Compound, System, Theory, Remark, Result
interstitial oxygen near the interfaces of SiO2 on the polar basal faces of 4H-SiC, "depth 5.0 Å in the amorphous SiO2 from interface 2 with the C-face (000-1) 4H-SiC, bonds to 2 Si when charged 0, to 2 Si when charged -2", r2SCAN, one site in one model; includes a wider rearrangement of the stack; the defect moves or rebonds away from this site; not converged with the cell's size; its depth differs with its charge; the same calculation in HSE06 missed its lab check, effective correlation energy U for defect charge q = -1 0.45 eV
an O vacancy near the interface of GeO2 on Ge(111), "2.3 Å into the amorphous GeO2 from interface 1, at a site bonded to 2 Ge", HSE06, one site in one model; this method missed its lab check, effective correlation energy U for defect charge q = +1 -0.44 eV